{"formula": "clean (111) facet of Cu2O", "case": "ordered monolayer of the amine C8H19N (R-NH2 → RNH2*, R = octyl)", "xc": "r2SCAN+rVV10 on rev-vdW-DF2 geometries", "remark": "not checked against measurements; a non-stoichiometric surface may be more stable; a small difference, which magnifies errors; at one density or more, not every molecule is bonded to the surface; at one density or more, includes a rearrangement of the surface", "reaction energy per added molecule (on going from 3.23 to 4.84 per nm², negative if favourable) [eV]": -1.2}
{"formula": "LiAl", "sg": "Fd-3m", "case": "randomly placed Li vacancies, 6.2 per 100 lattice sites, or 12% of the Li sites", "xc": "r2SCAN on PBEsol geometries", "rough share of the projected density of states at the Fermi level (on Li) [%]": 7, "rough share of the projected density of states at the Fermi level (on Al) [%]": 93}